DFT results

interstitial oxygen just below the platinum (111) surface, the most weakly bound atom of an adsorbed layer of 14.8 O atoms/nm² (7 per cell), with the others left on the surface, most stable site up to 2.15 Å deep by rev-vdW-DF2 (remark: this method missed its lab check on pure metals; a host atom moved far off its site; metastable, as a structure with a displaced host atom lies lower; reference state: metastable, as a structure with a displaced host atom lies over 1 eV lower) → relative energy vs. surface O -0.91 eV
interstitial oxygen just below the ruthenium (10-11) surface, the most weakly bound atom of an adsorbed layer of 15.1 O atoms/nm² (10 per cell), with the others left on the surface, most stable site 2.15 to 4.3 Å deep by BEEF-vdW on rescaled rev-vdW-DF2 geometries (remark: the same calculation in rev-vdW-DF2 missed its lab check on pure metals) → relative energy vs. surface O 2.22 eV
interstitial oxygen just below the aluminum-terminated (100) surface of RuAl, the most weakly bound atom of an adsorbed layer of 9.8 O atoms/nm² (7 per cell), with the others left on the surface, most stable site up to 2.15 Å deep by rev-vdW-DF2 (remark: this method missed its lab check on pure metals; the layer reconstructs the surface, and other reconstructions may be lower; metastable, as a structure with a displaced host atom lies lower) → relative energy vs. surface O 0.99 eV